First-principles data

Formula	Space group	System	Theory	Surface energy γ [J/m²]
TiZnAl2	P4/mmm	(111) surface	r2SCAN+rVV10	1.84
Sr2AsCl	R-3m	(10-14) surface	r2SCAN+rVV10	0.51